First-principles data

compound; case; theory; remark; result
gallium mononitride; nitrogen self-interstitial, charge +3, atom: N with 1 N at 1.13 Å and 1 Ga at 2.28 Å, part of the defect; r2SCAN meta-GGA; -; ground-state Bader charge of N -0.08 e
the gas-phase dissociative electron attachment e⁻ + ZnMe(OEt) → Zn(OEt) + CH3⁻; -; PBE0-D3(BJ)//ωB97X-D3(BJ); not checked against measurements; thermochemical reaction threshold ΔE(0 K) 3.19 eV